When Al2CO [I-42d] is calculated with r²SCAN, the root-mean-square displacement of Al along one axis at 0 K is 0.045 Å, the root-mean-square displacement of C along one axis at 0 K is 0.051 Å and the root-mean-square displacement of O along one axis at 0 K is 0.052 Å.